Calculated properties

Q: What does r²SCAN give for AgAuSnTiTe₄ (#5)?
A: The enthalpy of mixing ΔH_mix from the Fmm2 end members Ag₂SnTiTe₄ and Au₂SnTiTe₄ is 0.978 meV atom⁻¹.